Computed values

| Crystal | Space group | System | Theory | Result |
|---|---|---|---|---|
| Ir6BiY17O36(001) surface | P1 | - | r2SCAN meta-GGA | γ$_{surf}$ 1.2 J/m^2 |
| Ga8TmGd7O24 | Cm | - | r2SCAN meta-GGA | ρ$_{calc}$ 8.23 g/cm³; energy above the convex hull of competing phases 29 meV/atom |
| intermetallic YPt$_2$Sn(10$\bar{1}$2) | P6$_3$/mmc, no. 194 | - | r2SCAN+rVV10 | γ$_{surf}$ 1.6 J/m^2 |
| SrAc2Bi9 | P4/mmm | - | r2SCAN+rVV10 | magnetic moment 0.0 μB per atom |
| RbAlTe2 | I4/mcm | (211) surface | r2SCAN+rVV10 | γ$_{surf}$ 0.3 J/m^2 |
| yttrium aluminum carbide YAlC | Cmcm, no. 63 | - | r2SCAN+D4 | exfoliation energy 218.8 meV/Å^2; exfoliation energy without dispersion correction 203.99 meV/Å^2 |
| lanthanum antimonide La$_5$Sb$_3$ | P6$_3$/mcm, no. 193 | - | r2SCAN meta-GGA | cell volume per atom 33 Å3/atom |
| La4Cu3Si | Pm | - | r2SCAN meta-GGA | ρ$_{calc}$ 6.41 g/cm³; energy above the convex hull of competing phases 44 meV/atom; E$_{coh}$ 4.31 eV atom⁻¹; DOS at the Fermi level 0.83 per eV per atom |
| iron oxide Fe$_4$O$_5$ | Cmcm, no. 63 | - | r2SCAN+U | magnetic moment 0.0 μB per atom |
| InGeTe$_3$(10$\bar{1}$3) | P$\bar{3}$1m, no. 162 | - | r2SCAN meta-GGA | γ$_{surf}$ 0.1 J/m^2 |
| barium copper oxide BaCu$_2$O$_2$ | I4$_1$/amd, no. 141 | - | HSE06 with spin-orbit coupling where it matters, averaged at 300 K, over all directions | ⟨m$_h$*⟩ (HSE06) 1.53 mₑ |
| yttrium selenide Y$_4$Se$_7$ | P$\bar{4}$b2, no. 117 | - | optB86b-vdW | calculated energy band gap 0.0 eV |
| Zn$_2$Si$_2$SbAs$_3$ | C2, no. 5 | - | HSE06 hybrid DFT | calculated energy band gap 1.4 eV |
| cubic Laves phase CaNi$_2$(1 1 1) | - | - | RPBE | RPBE ΔE$_{ads}$(*O) -1.171 eV |
| InSb$_3$F$_{18}$ | P$\bar{3}$c1, no. 165 | - | r2SCAN meta-GGA | formation energy from the elements -2.5 eV atom⁻¹ |
| Ti2CuSi2 | P4/mnc | - | r2SCAN meta-GGA | ρ$_{calc}$ 5.05 g/cm³; E$_{coh}$ 5.10 eV atom⁻¹; DOS at the Fermi level 0.494 per eV per atom |